Within r2SCAN, Sc2ZrNbAg4 (Pmm2) is found to have a mean atomic volume of 19.1 Å³/atom.
SnMgGe2N4 (Cm) was studied in r2SCAN, where its CBM effective mass equals 0.61 m0.